Simulation summary

amorphous Na₂Si₂O₅ network, one N2 molecule, at one cell's bottleneck, centred 0.74 Å from the nearest atom of the undisturbed glass, closest contact N to Na 2.34 Å
functional: r2SCAN on r2SCAN+rVV10 geometries
remark: not checked against measurements; a learned potential made the glass; bonds of the glass change; what the saddle joins is unconfirmed; the barrier is only a lower bound for its path; one of the path's saddles is unconfirmed, so the barrier may be too low; a lower path may be missing
barrier to permeation (highest point of the easiest path through the glass, relative to the free gas): 1.40 eV
barrier to diffusion (highest point of the easiest path through the glass, relative to the lowest site): 1.24 eV

amorphous GeSe network, one Ar atom, at one cell's bottleneck, in a ring of 11 Ge and 5 Se atoms, centred 1.83 Å from the nearest atom of the undisturbed glass, closest contact Ar to Se 3.00 Å
functional: r2SCAN+rVV10
remark: not checked against measurements; a learned potential made the glass; the top is approximate, as no saddle converged
barrier to permeation (highest point of the easiest path through the glass, relative to the free gas): 1.47 eV
barrier to diffusion (highest point of the easiest path through the glass, relative to the lowest site): 1.30 eV
zero-point correction to the barrier to permeation: 0.02 eV